1. monoclinic hafnium(IV) oxide, defect pair of Si on the Hf site and Ti on the Hf site, charge -1, spin 1/2, about C1 symmetry, nucleus: Hf with 7 O at 2.05 to 2.25 Å, 3.33 Å from the atom with the most spin: r²SCAN on HSE06 geometries (remark: hardly checked against measurements for such a metal; the isotropic part lacks core polarization) isotropic ¹⁷⁷Hf hyperfine coupling a 10.0 MHz, axial ¹⁷⁷Hf hyperfine coupling b (A∥ = a + 2b) -0.28 MHz